DFT results

trigonal Sn2PtS4Se2 in P-3m1
functional: rev-vdW-DF2
hole conductivity effective mass (directional harmonic mean): 1.083 m_e

monoclinic Y3Ga2Al3N8 in Pm
functional: DFT (PBEsol)
hole conductivity effective mass (directional harmonic mean): 1.519 m_e

cubic Ca2TiSnO6 in Fm-3m, using the Sr2TiSnO6 cell parameters
functional: AM05
remark: doubtful
hole conductivity effective mass (directional harmonic mean): 1.153 m_e

orthorhombic Cu3NbSe2S2 in Cmm2, (001) biaxial strain, ε = -0.5%
functional: GLLB-SC
hole conductivity effective mass (directional harmonic mean): 0.655 m_e

orthorhombic W2S3Te in Pmc2_1
functional: PBE+D3(BJ)
hole conductivity effective mass (directional harmonic mean): 0.834 m_e
G_VRH: 44.99 GPa
aggregate Young's modulus Y (VRH): 107.4 GPa
isotropic Poisson ratio (VRH): 0.194

rhombohedral Zn5S3Se2 in R3m, +2.4% axial strain along [1-100] at fixed cross-section
functional: DFT (LDA)
hole conductivity effective mass (directional harmonic mean): 0.337 m_e
strain energy per atom: 4.077 meV per atom
axial stress under uniaxial loading (tensile positive): 2.944 GPa

cubic In2Ge2O7 in Fd-3m, (110) biaxial strain, ε = -1%
functional: DFT (PBE)
remark: doubtful
hole conductivity effective mass (directional harmonic mean): 1.803 m_e

orthorhombic LaY2AlO6 in Pmn2_1
functional: DFT (r2SCAN)
hole conductivity effective mass (directional harmonic mean): 2.199 m_e

orthorhombic InAl5P2As4 in Pmm2, (010) biaxial strain, ε = -2.4%
functional: DFT (r2SCAN)
hole conductivity effective mass (directional harmonic mean): 0.302 m_e

rhombohedral Mg5Se2Te3 in R-3m
functional: DFT (LDA)
hole conductivity effective mass (directional harmonic mean): 0.349 m_e

tetragonal GeSi9 in I-4
functional: GFN1-xTB (tight binding)
hole conductivity effective mass (directional harmonic mean): 0.280 m_e
G_VRH: 45.46 GPa
aggregate Young's modulus Y (VRH): 115.2 GPa
c11: 134.8 GPa
c12: 52.05 GPa

rhombohedral GeSi5C5Sn in R3, (0001) biaxial strain, ε = +2%
functional: MS2
remark: doubtful
hole conductivity effective mass (directional harmonic mean): 0.671 m_e

pyrite-type SiO2, at 8 GPa
functional: optB88-vdW
hole conductivity effective mass (directional harmonic mean): 1.329 m_e

CsLiTeO4 in I-4
functional: DFT (LDA)
hole conductivity effective mass (directional harmonic mean): 2.090 m_e

orthorhombic SnGeSi2O8 in Immm
functional: rSCAN
hole conductivity effective mass (directional harmonic mean): 1.335 m_e

Zr3TiO6Se2 in Pm, at 6 GPa
functional: DFT (LDA)
hole conductivity effective mass (directional harmonic mean): 0.504 m_e